DFT results

formula, symmetry, theory, shear modulus G [GPa], E [GPa]
AlSb2Se2Cl4, P-1, r²SCAN, 4, 11
TaNb2B6, P6/mmm, r²SCAN, 213, 518